DFT results

Calculations on the reaction O-Hf(C5H5)(NMe2)2* + NH3 → O-Hf(NH2)(NMe2)2* + CpH (co-reactant's ligand exchange; following O-H* + HfCp(NMe2)3 → O-Hf(C5H5)(NMe2)2* + HNMe2; the grafted Hf is bonded to one O of the surface) on silanol-terminated SiO2(101) in the α-cristobalite structure, α_OH = 4.9 OH/nm² (single silanols only) (1.63 nm² surface cell) with transition-state theory on ωB97M-V//r²SCAN+rVV10 (remark: r2SCAN+rVV10 missed its lab check on barriers; a barrierless path may exist; a higher saddle may lie on the way; the products lie above the transition state) yield a log10 of the rate constant of crossing the barrier in s⁻¹ (from the adsorbed state, 300 °C) of -1.2 and a log10 of the rate constant of crossing the barrier in s⁻¹ (from the adsorbed state, 400 °C) of 0.9.
With transition-state theory on HSE06-D3(BJ)//r²SCAN+rVV10, we obtain for the etch step (*Ge)GeCl3 + Cl(g) → *Ge• + GeCl4(g) (Cl• breaking the last Ge-Ge back bond; once the site has reacted with 2 Cl2) on Si0.5Ge0.5(100)-(2×1), with one Cl on each dimer atom (site where one germanium atom initially binds three chlorine atoms at 2.17, 2.17 and 2.18 Å and a second germanium at 2.57 Å, in-plane cell area 1.22 nm²) (remark: this method missed its lab check on barriers; a lower path may exist; includes the strain of a crowded layer; one random arrangement of the alloy; semilocal DFT tends to lower or remove radicals' barriers) a log10 of the rate constant of crossing the barrier in s⁻¹ (from the adsorbed state, 25 °C) of 4.4, a log10 of the rate constant of crossing the barrier in s⁻¹ (from the adsorbed state, 250 °C) of 7.8 and a log10 of the rate constant of crossing the barrier in s⁻¹ (from the adsorbed state, 600 °C) of 9.6.
Calculations on the reaction SiH2(g) + Cl* → SiH2Cl* (insertion in a surface bond) at a surface Si atom on Si(110)-Cl surface (1.25 nm² surface cell) with transition-state theory on HSE06-D3(BJ)//r²SCAN+rVV10 (remark: not checked against measurements; includes the strain of a crowded layer) yield a log10 of the rate constant of crossing the barrier in s⁻¹ (from the adsorbed state, 400 °C) of 8.4, a log10 of the rate constant of crossing the barrier in s⁻¹ (from the adsorbed state, 600 °C) of 9.1, a log10 of the rate constant of crossing the barrier in s⁻¹ (from the adsorbed state, 800 °C) of 9.5 and a log10 of the rate constant of crossing the barrier in s⁻¹ (from the adsorbed state, 1000 °C) of 9.8.